Simulation summary

With DFT (r2SCAN), we obtain for orthorhombic SrLa2O4 (Pnma) a formation energy of -3.44 eV per atom.

Calculations on tetragonal AgInSe2 with r²SCAN+rVV10 yield a formation energy of -0.50 eV per atom. Experimentally, it has a formation enthalpy of -241.8 kJ/mol.